Simulation summary

[an independent-particle absorption spectrum with spin-orbit coupling (r2SCAN, with G0W0's shift)] Rb₄Au₃Br (Im-3m, #229), gap: G0W0, wavelength: 589, thickness: 500: theoretical height of the onset of absorption above the band gap with spin-orbit coupling = 0.04 eV, refractive index at 589 nm with spin-orbit coupling = 2.24, birefringence at 589 nm with spin-orbit coupling = 0.000
[an independent-particle absorption spectrum with spin-orbit coupling (r2SCAN, with HSE06's shift)] LaBiTc₂O₁₀ (P1, #1), gap: HSE06, wavelength: 589, thickness: 500: theoretical height of the onset of absorption above the band gap with spin-orbit coupling = 0.01 eV, refractive index at 589 nm with spin-orbit coupling = 2.32, birefringence at 589 nm with spin-orbit coupling = 0.055
[an independent-particle absorption spectrum with spin-orbit coupling (r2SCAN, with HSE06's shift)] Na₁₆In₄GeTe₁₂ (I23, #197), gap: HSE06, wavelength: 248, thickness: 500: theoretical height of the onset of absorption above the band gap with spin-orbit coupling = 0.04 eV, refractive index at 248 nm with spin-orbit coupling = 2.55, birefringence at 248 nm with spin-orbit coupling = 0.000
[an independent-particle absorption spectrum with spin-orbit coupling (r2SCAN, with HSE06's shift)] Li₆Zn₂In₄Ga₈Se₁₂S₅ (P3m1, #156), gap: HSE06, wavelength: 589, thickness: 500: theoretical height of the onset of absorption above the band gap with spin-orbit coupling = 0.14 eV, refractive index at 589 nm with spin-orbit coupling = 2.76, birefringence at 589 nm with spin-orbit coupling = 0.040